Computed values

| Compound | Space group | Case | Theory | Remark | Result |
|---|---|---|---|---|---|
| Sn₆Mn₅ | #71 | - | DFT (PBEsol) | not the ground state | mass density 8.245 g/cm³; mean nearest-neighbour (NN) spacing 2.734 Å; a-axis lattice constant 4.415 Å; b lattice parameter 7.258 Å; lattice parameter c 12.41 Å; mean radius of the first coordination shell around the tin site 2.947 Å |
| TiNi3SiGe | P-6m2 | at 4 GPa | DFT (PBEsol) | - | volume 12.0 Å3/atom |